Simulation summary

Zr2N2ClBr, V substituting for Zr (site 1 of 2) in a sheet, 1 in 8 / DFT (PBE) / lattice constant a 3.614 Å / height between the outermost atoms 6.408 Å / mean distance from the doped site to its 4 nearest neighbours 1.958 Å / change in area per atom -1.820 %